InGaZnO4 (IGZO) (P2/m), O(i)–Hf(In), Ga and Zn ordered in rows, charge 0, spin 1/2, on the In site with 6 O at a mean 2.19 Å, about Cs symmetry, nucleus: Ga with 5 O at 1.87 to 2.16 Å, 4.45 Å from the atom with the most spin, mean of 2 alike by r²SCAN on HSE06 geometries (remark: this charge is never the stable one; the isotropic part lacks core polarization; in a test radical the isotropic part was over 25% off the all-electron value) => A_iso(⁶⁹Ga) -1.76 MHz, b(⁶⁹Ga) (axial hf term, A∥ = a + 2b) 0.23 MHz